We ran LDA on P at the In position in 3R-InCuO2 (on 1 of 7 sublattice sites) and found that its calculated largest gap near E_F is 0.785 eV and its calculated energy gap between occupied and unoccupied states is 0.785 eV.
When a (0001) film of La2Pd6P (about 11 Å thick (on the ordered crystal's own axes), with Pt for the outermost Pd) is calculated with r²SCAN, the calculated bandgap is 0.00 eV.
When Hf substituting for Ta in TaPt6Ga (space group P4/mmm) (1 in 4) is calculated with HSEsol, the density of states N(E) averaged over approximately E_F ± 0.4 eV is 0.233 states/eV per atom.
We ran MACE-MPA-0 (machine-learned potential) on orthorhombic InMgCa (space group Pnma, no. 62) (remark: without LO-TO splitting) and found that its top zone-centre optical mode is 193 cm⁻¹.
We ran PBEsol on hexagonal GaCrNbC (space group P63mc, no. 186) and found that its density of states N(E) averaged over approximately E_F ± 0.2 eV is 0.648 states/eV per atom, its G_H is 106.4 GPa, its polycrystalline Young's modulus (Hill) is 268.9 GPa, its C11 is 307.6 GPa, its C12 is 97.54 GPa and its C13 is 151.9 GPa.
We ran PBEsol on a thin (111)-oriented layer of CeO2 (slab thickness of about 9 Å) and found that its electron affinity (EA) is 4.39 eV.
When perovskite CrYO3(001) surface (t_film = 5.2 Å) is calculated with r²SCAN (remark: not the ground state), the calculated bandgap is 1.41 eV.
We ran r²SCAN on orthorhombic Ir6La2SrSi6 (space group Fmmm, no. 69) and found that its density of states N(E) averaged over approximately E_F ± 0.4 eV is 0.322 states/eV per atom and its mixing enthalpy with respect to I4/mmm SrIr2Si2 and I4/mmm LaIr2Si2 is 1.462 meV atom⁻¹.
We ran PBEsol on P at the O position in scrutinyite-type SnO2 (on 1 of 16 sublattice sites) and found that its substitutional energy is 5.34 eV.
When fcc RuH(110) surface (t_film = 9.8 Å) is calculated with HSE06, the density of states N(E) averaged over approximately E_F ± 0.2 eV is 0.568 states/eV per atom.
We ran r²SCAN+D3(BJ) on monoclinic Ta4Se7S (space group Cm, no. 8) (remark: doubtful: it includes the strain energy of another functional's geometry) and found that its ΔH_f is -0.93 eV atom⁻¹.
When a neutral La vacancy defect (next to 3 Au, 2 Ir and 1 Pd) in rhombohedral Au4PdIr3La8 (space group R-3m, no. 166) (32-atom supercell) is calculated with PBEsol, the density of states N(E) averaged over approximately E_F ± 0.4 eV is 0.608 states/eV per atom.